Computed values

An O atom (neighbours Ga at 1.88 Å (which has 4 O), Ga at 1.92 Å (4 O), In at 2.23 Å (4 O); 2.97 Å from the defect) at an O vacancy holding one H (charge 0; as H on metal; the missing O was bonded to 1 In and 2 Ga; nearest metals Ga at 1.7 Å, Ga at 1.7 Å, Zn at 2.9 Å, In at 3.4 Å and Zn at 3.5 Å) in amorphous InGaZnO4 (cooled at 270 K/ps) was studied in r2SCAN (remark: not checked against measurements; a learned potential made the glass; this form is never the stable one in HSE06), where its isotropic ¹⁷O hyperfine coupling equals -56.0 MHz, its principal ¹⁷O hyperfine value (smallest in size) equals -45.6 MHz, its principal ¹⁷O hyperfine value (middle in size) equals -45.7 MHz and its principal ¹⁷O hyperfine value (largest in size) equals -76.7 MHz.